DFT results

Task: estimate the r2SCAN meta-GGA result for trigonal Ti2C (space group R-3m).
Answer: magnetic moment per atom 0.00 μB/atom

Q: What does r2SCAN meta-GGA give for Mg15CrS16(001) surface (space group I4/mmm)?
A: The E_surf is 0.48 J/m2.